Compound & Space group & Functional & Remark & E$_{mix}$ (ref. Sr$_{2}$RuFeO$_{6}$ and Pb$_{2}$RuFeO$_{6}$, both Fm$\bar{3}$m) [meV atom⁻¹] \\
\hline
cubic SrPbRuFeO$_{6}$ & F$\bar{4}$3m, cubic & DFT-PBE & doubtful: the cell and its end members may not have kept one structure & 0.235 \\